Simulation summary

Task: estimate the PBEsol result for AsOsPPb [P3m1].
Answer: enthalpy of formation 0.3 eV atom⁻¹

Task: estimate the MACE-MPA-0 (machine-learned potential) result for AlKO$_{6}$Sn$_{2}$ [P4/mmm].
Answer: enthalpy of formation -1.5 eV atom⁻¹

Q: What does SevenNet-l3i5 (machine-learned potential) give for NbRu [R$\bar{3}$m]?
A: The enthalpy of formation is 0.0 eV atom⁻¹.

Task: estimate the MACE-MPA-0 (machine-learned potential) result for CaO$_{6}$SrTiZr [P4/n].
Answer: enthalpy of formation -3.3 eV atom⁻¹